DFT results

barium pyroselenite [No. 14]
functional: HSE06 hybrid DFT
energy of formation: -1.48 eV/atom

TbPt2In [P63/mmc]
functional: r2SCAN meta-GGA
energy of formation: -1.09 eV/atom

CaMn$_{4}$O$_{8}$ [No. 14]
functional: r2SCAN meta-GGA
energy of formation: -2.30 eV/atom

IrZn16Sn15As24N8 [P1]
functional: r2SCAN meta-GGA
energy of formation: -0.11 eV/atom